{"formula": "cubic Co24Pt5", "sg": "I-43m", "xc": "PBEsol", "density [g/cm³]": 12.09, "energy above competing phases [meV/atom]": 46, "states at Fermi level [per eV per atom]": 1.04}
{"formula": "tetragonal Nb3P", "sg": "I-4", "xc": "r²SCAN", "bulk modulus [GPa]": 205}
{"formula": "trigonal Sr2TeCl2", "sg": "P-3m1", "xc": "r2SCAN+rVV10", "energy of formation [eV/atom]": -2.56}
{"formula": "rhombohedral ordered PbSe0.5S0.5", "sg": "R-3m", "xc": "r2SCANh", "volume [Å³/atom]": 28.0}
{"formula": "monoclinic ordered Ga0.75Al0.25N", "sg": "Pm", "xc": "r2SCAN+rVV10", "bulk modulus [GPa]": 204}
{"formula": "rhombohedral Hf4N3", "sg": "R-3m", "case": "(10-17) surface plane", "xc": "PBEsol", "work function [eV]": 3.10}
{"formula": "trigonal LiMnFeF6", "sg": "P321", "xc": "r2SCAN+U", "highest vibration at Γ, without the longitudinal shift [cm⁻¹]": 548}
{"formula": "tetragonal RbCaIBr2", "sg": "P4mm", "xc": "HSE06", "computed least direct gap [eV]": 5.28, "computed band gap with spin-orbit coupling [eV]": 4.85}
{"formula": "Ba5Ta4O15", "sg": "P-3m1", "xc": "DD-RSH-CAM with spin-orbit coupling", "computed excess of the least direct gap over the band gap by DD-RSH-CAM [eV]": 0.01}
{"formula": "hexagonal Sc2BiSe", "sg": "P6_3/mmc", "xc": "r²SCAN", "volume [Å³/atom]": 24.0}
{"formula": "tetragonal Mg2AgAlPo4", "sg": "I-42m", "xc": "r²SCAN", "net moment [μB/atom]": 0.00}
{"formula": "orthorhombic Hf2ZrN4", "sg": "Pnma", "xc": "r2SCAN with independent particles and HSE06's gap, where absorption reaches 1 per μm", "remark": "0.35 eV above the gap", "photon energy at which absorption reaches 1 per μm [eV]": 2.34}